Computed values

2-MnP4 (space group P-1, No. 2), (010)-oriented surface, 21.4 Å slab | MACE-MPA-0 (machine-learned potential) | surface energy: 0.76 J/m²
Si2CGe (space group P-4m2, No. 115) | GFN1-xTB (tight binding) | density of states within about 0.4 eV of the Fermi level: 0.133 states/eV per atom
TiPtNiAl3 (space group Amm2, No. 38), (010)-oriented surface, 3.9 Å slab | r2SCAN | work function: 4.28 eV
Sn3SiGe4 (space group P-43m, No. 215), neutral Si-on-Sn antisite, 32-atom supercell, referenced to the pure elements | PET-OMat-S (machine-learned potential) | formation energy: 0.14 eV